DFT results

- non-crystalline In–Ga–Zn oxide with [In]:[Ga]:[Zn] = 4:1:1, O atom (bonded to 1 In and 3 Zn; 3.78 Å from the defect) at interstitial H (charge +1; as a hydroxyl; nearest metals Zn at 2.2 Å, Zn at 2.3 Å, In at 2.7 Å, In at 2.7 Å and In at 2.8 Å): HSE06 on r²SCAN geometries (remark: such values missed their lab check; a learned potential made the glass; includes a lasting rearrangement of the glass) ¹⁷O NMR quadrupolar coupling parameter C_Q -2.12 MHz
- Ge(100) 2×1 with both atoms of every dimer bearing one Cl, etch step (*Ge)GeCl3 → *GeCl + GeCl2(g) (GeCl2 leaving; once the site has reacted with 2 HCl), 1.28 nm² cell: HSE06-D3(BJ)//r²SCAN+rVV10 (remark: r2SCAN+rVV10 missed its lab check on barriers; includes the strain of a crowded layer) E_act 1.06 eV, reverse reaction barrier with the products still adsorbed 0.87 eV
- isolated Ru adatom on Mo(110) with 25% Si in the top layer: transition-state theory on PBEsol with r²SCAN+rVV10's prefactor (remark: not checked against measurements; the added element's arrangement is assumed) k_hop per path along the easiest direction (T = 25 °C) 0.00012 s⁻¹, k_hop per path along the easiest direction (T = 100 °C) 0.24 s⁻¹, k_hop per path along the easiest direction (T = 250 °C) 1400 s⁻¹, k_hop per path along the easiest direction (T = 400 °C) 170000 s⁻¹
- perovskite SrTiO3 with 1 Sn for Ti in 8 formula units, stress-free: DFT-LDA (remark: not checked against measurements) ΔE vs. 0.875 SrTiO₃ (perovskite) + 0.125 SrSnO₃ (perovskite) 22.3 meV per formula unit
- bare CoSi2(111), ending in a Si-Co-Si trilayer, C atom (bonded to O and Co; C-O 1.14 Å, C-Co 1.75 Å) of intact adsorbed Co(CO)3(NO), coverage 0.91 per nm²: PBEsol ΔSCF on r²SCAN+rVV10 geometries (remark: its lab check passed, but had no case like this; at best metastable, as a reacted form is lower) C 1s core-level binding energy relative to E_F (calibrated against one experimental peak) 286.53 eV
- a 5-layer stack of WSe2 in AbA CaC BcB CaC AcA stacking, sites lettered from the bottom, anions in capitals: optB86b-vdW (remark: not checked against measurements) average electrostatic potential at the atoms of layer 2 relative to those of layer 1 (layers numbered from the bottom) 58.5 mV, average electrostatic potential at the atoms of layer 3 relative to those of layer 2 (layers numbered from the bottom) 49.6 mV, average electrostatic potential at the atoms of layer 4 relative to those of layer 3 (layers numbered from the bottom) -48.8 mV, average electrostatic potential at the atoms of layer 5 relative to those of layer 4 (layers numbered from the bottom) -9.7 mV
- aqueous [Ce(C3H2O4)(OH)(H2O)6], dodecahedral, doublet, ligand bound by 1 carboxyl O; ligand, in any protonation state: malonate: ωB97M-V/SMD//B3LYP-D4 with 12 explicit outer waters total charge on the outer waters from IAO population analysis -0.02 e
- sapphire (Al₂O₃), (C_O + V_O) complex, in its lowest form at each charge: hybrid DFT (HSE06) (remark: not checked against measurements) hydrostatic strain-induced shift in formation energy for charge state q = +2 at ΔV/V = -1.5%, with E_F at the valence band maximum 102 meV, hydrostatic strain-induced shift in formation energy for charge state q = +2 at ΔV/V = +1.5%, with E_F at the valence band maximum -111 meV, ΔE_form (-2% biaxial strain, (001) plane, q = +2, E_F at VBM) 495 meV, ΔE_form (+2% biaxial strain, (001) plane, q = +2, E_F at VBM) -145 meV, formation energy at -1% strain under [100] uniaxial stress relative to the unstrained crystal, charge state +2, energetically most favourable orientation, Fermi level at the valence band maximum 42 meV, formation energy at +1% strain under [100] uniaxial stress relative to the unstrained crystal, charge state +2, energetically most favourable orientation, Fermi level at the valence band maximum -85 meV
- gas-phase oxygen transfer Ir(acac)(CO)2 + N2O → IrO(acac)(CO)2 + N2, acac: acetylacetonate: PBE0-D3(BJ)//ωB97X-D3(BJ) (remark: the same calculation in ωB97M-V missed its lab check on activation energies) relative enthalpy ΔH of the singlet TS in step 1 of 2 at 298 K (separated reactants as zero) 188.0 kJ mol⁻¹
- surface-hydroxylated m-HfO₂(1̄11) (2.3 OH_t and 2.3 OH_br per nm²), surface Hf atom (bonded to 6 O, and to O of the adsorbate; 1.5 Å below the adsorbate-free surface's top heavy atom) beside the adsorbed product of the step O-H* + Hf(MeCp)2Me(OMe) → O-Hf(MeCp)2(OMe)* + CH4, coverage 0.76 per nm²: r²SCAN on r²SCAN+rVV10 geometries (remark: the product may have lower forms) Bader effective charge of hafnium in the ground state 2.69 e, q_Bader(Hf) with the core hole (hole charge included) 2.83 e
- gas-phase reaction GaMe2(NSi2H6) → GaMe2 + NSi2H6, NSi2H6: disilylamido: CCSD(T)//PBE0-D3(BJ) (remark: not checked against measurements) reaction enthalpy for bond cleavage at 298 K 433.0 kJ mol⁻¹
- Co_6 on Si(111) terminated with 1 ML CH₃, counted as one CH₃ per top Si atom: r²SCAN+rVV10 (remark: this method missed its lab check; reactions weren't searched for, so a lower one may exist) relative energy of the surface-bond-cleaving geometry versus the lowest-lying intact geometry -5.28 eV
- the gas-phase dissociative ionization e⁻ + Mn(OH)2 → Mn(OH)⁺ + OH + 2 e⁻: CCSD(T)//ωB97X-D3(BJ) (remark: not checked against measurements) thermochemical threshold E_th(0 K) 11.96 eV
- the reactant complex of the gas-phase ligand exchange Ni(CH2CHCH2)2 + Zn(C2H5)2 → Ni(CH2CHCH2)(C2H5) + Zn(CH2CHCH2)(C2H5), singlet: PW6B95-D3(BJ)//ωB97X-D3(BJ) (remark: not checked against measurements) ΔH_298 with respect to the isolated reactants -16.1 kJ mol⁻¹
- cubic diamond (C), Mnᵢ, charge +1: PBEsol (partly with r²SCAN force constants) + T-matrix (remark: not checked against measurements; from a small supercell, whose images affect the defect strongly; rough, as a distortion around the defect is nearly unstable) phonon-scattering resonance frequency f_res 4.9 THz
- zinc-blende Si₀.₅Ge₀.₅, Nb_Si, an ordered alloy, net spin 0 μB at charge +1 and 1 μB at charge 0: DFT (r2SCAN) (remark: one charge would lose its carrier to a band; such energies were too low in their lab check) E_em^vert (e⁻ capture, initial q = +1) 0.43 eV, vertical hole photoionization energy of the defect in charge state +1 0.34 eV
- H at an interstitial site in amorphous In-Ga-Zn oxide (In:Ga:Zn = 1:2:1 at. ratio), Fermi level at the conduction band minimum, against ½H2: DD-PBE0 (remark: a learned potential made the glass; not checked against measurements) std. dev. of formation energy over sites, q = +1 0.28 eV, site-to-site spread (1σ) in the formation energy of the -1 state with only the hydride counted for the -1 state 0.38 eV
- second transition state in the aqueous cleavage of the Si-O bond of Si(OH)3-OGa(OH)2(H2O) (a cluster model of a silicate of Ga) by water, 3 further explicit waters, in pure water, associative path; at this point: H transfer: ωB97M-V/SMD//B3LYP-D4 Si(central)–O(leaving) Wiberg index 0.45, IAO charge on the central Si atom 1.88 e, charge of the departing O atom in the intrinsic atomic orbital basis -0.83 e
- PdSi (space group Pnma), 0.2 at.% excess Si: PBEsol + dilute-defect thermodynamics (remark: the same calculation in r2SCAN missed its lab check on diffusion in compounds) effective diffusion activation energy, Si vacancy mechanism, c direction, 300 °C, including vacancy formation and migration 3.03 eV, effective activation energy of Pd interstitial diffusion along the c axis at 300 °C (formation + migration) 4.46 eV, effective activation energy of Si interstitial diffusion along the c axis at 300 °C (formation + migration) 2.58 eV
- surface step NH₃* + F* → NH₂* + HF* on the (111) face of copper: r²SCAN+rVV10//rev-vdW-DF2 (remark: the same calculation in rev-vdW-DF2 missed its lab check; the top lies below the separated reactants or products) barrier height from the separately adsorbed reactants 0.88 eV
- gaseous ReCl(CO)5: PBE0-D3(BJ) dipole moment μ 2.78 D, E(HOMO) -7.33 eV, theoretical HOMO-LUMO separation 4.77 eV, zero point energy 115.8 kJ mol⁻¹, absolute entropy at 298 K (standard state) 477 J/(mol K), calculated harmonic wavenumber of the strongest IR absorption band 2142 cm-1
- wurtzite AlN with Zn on 4.17% of the cation sites and O on 4.17% of the anion sites, stress-free, one quasi-random Al46Zn2N46O2 cell: DFT (PBEsol) κ_⊥ (static, perpendicular to c, fixed strain) 8.35, ε_33^S (static) 9.85
- halite-structured GaN with a cation-site Ca occupancy of 12.5% and compensating nitrogen vacancies making up 4.17% of the N sublattice, stress-free, one quasi-random Ga42Ca6N46 cell: r²SCAN+rVV10 (remark: the same calculation in HSE06 missed its lab check) theoretical electronic band gap (counting any defect levels) 1.4 eV
- isolated system of one neutral magnesium atom and one neutral tantalum atom, lowest electronic state found, head-on collision, by centre-of-mass energy: scalar-relativistic MP2 (remark: not checked against measurements) r_min(E = 300 eV) 0.757 Å, r_min(E = 1000 eV) 0.537 Å, r_min(E = 3000 eV) 0.3709 Å
- Co(CH₂CHCH₂)(CO)₃(ads) → Co(CO)₃(ads) + CH₂CHCH₂(ads) on mixed-terminated (Al/Co) CoAl(110): harmonic transition-state theory on rev-vdW-DF2 (remark: this method missed its lab check on barriers; the program warned about an electronic state) log10 of the forward rate coefficient in s⁻¹ at 200 °C 8.8, log10 of the forward rate coefficient in s⁻¹ at 300 °C 9.7, log10 of the forward rate coefficient in s⁻¹ at 400 °C 10.3, base-10 logarithm of the per-site reverse rate constant in s⁻¹ at 300 °C and unit coverages -16.9, log₁₀ of the surface reaction probability per collision from the gas phase at 300 °C -2.7
- thermal ALD of TiSi2 on Si-terminated C54-TiSi2(111) from Ti(N(CH3)2)4, then SiCl4, then H2, doses: 10 Pa for 2 s then 100 Pa for 10 s then 100 Pa for 10 s, with 5 s purges: a mean-field microkinetic model on optB88-vdW//rev-vdW-DF2 (worse than guessing on published processes) (remark: this model missed its lab check; growth from the precursor alone may be false; the model has no sink for the precursor's carbon, so any that stays limits growth; saturation is unsure, as dense layers rebuild the surface; no growth of TiSi2, with solid TiN favoured; that may be false, as this functional puts deposition too far uphill; the precursor alone deposits more if its residues can form a compound; not yet steady) net Si gain per ALD cycle at a substrate temperature of 400 °C 0.011 atoms/nm², net Ti gain per ALD cycle at a substrate temperature of 400 °C 0.00 atoms/nm²
- Al₃Sc (space group Pm3̄m), Au_Sc: PBEsol on r²SCAN geometries (remark: not checked against measurements) E_sol(Au), μ_Au = E_bulk(Au), μ_Sc = E_bulk(Sc) 2.39 eV
- copper impurity at the (101̄2)[12̄10] symmetric tilt boundary in hexagonal close-packed ruthenium, one solute atom per 0.69 nm²: RPBE (remark: only its sign in r2SCAN was checked against measurements) solute-induced change in the work of separation per solute atom in the Rice-Wang model, solute staying where cleavage leaves it (negative = embrittling) -0.32 eV
- SiOCH model surface of methylated a-SiO₂ (2.8 Si-CH₃/nm², 1.4 OH/nm²), reaction O-H* + Ru(EtCp)(dmpd) → O-Ru(EtCp)* + Hdmpd (Ru(EtCp)(dmpd) = (2,4-dimethylpentadienyl)(ethylcyclopentadienyl)ruthenium) at a full inhibitor layer of bis(dimethylamino)dimethylsilane (bound by SiMe2(NMe2)2 + H* → SiC4H12N* + C2H7N; 0.7 per nm²), 1.45 nm² cell: rev-vdW-DF2//r²SCAN+rVV10 (remark: not checked against measurements; one patch of a glass that a learned potential made; the slab may have a lower form) reaction energy from the separated reactants to the adsorbed products 0.30 eV, reaction energy including product desorption, relative to the separated reactants 1.94 eV
- Ir (space group Fm3̄m), substrate-free layer, 0.44 nm thick, parallel to the (111) plane, 2 atomic layers: DFT (r2SCAN) density of states at the Fermi level 1.39 states/(eV atom)
- copper interstitial in amorphous Ga₂O₃, charge +2, Fermi level at mid-gap, mean over cells' lowest sites: HSE06 on r²SCAN geometries (remark: not checked against measurements; a learned potential made the glass; the glass settled further in some cells) dissolution energy with respect to a free Cu atom -4.52 eV
- nitrogen substituting for oxygen in amorphous indium gallium zinc oxide (In:Ga:Zn = 2:1:3), at an O site originally bonded to Zn at 1.98 Å, Zn at 2.02 Å, In at 2.07 Å, In at 2.23 Å: hybrid DFT (HSE06) (remark: a learned potential made the glass; not checked against measurements, and a related check on crystals missed; one site in one model) O vacancy filling energy relative to ½N₂ (q = 0 empty, q = -1 filled, E_F at the CBM, negative if exothermic) 0.73 eV, O vacancy filling energy relative to ½N₂ (q = +2 empty, q = -1 filled, E_F at the CBM, negative if exothermic) -0.49 eV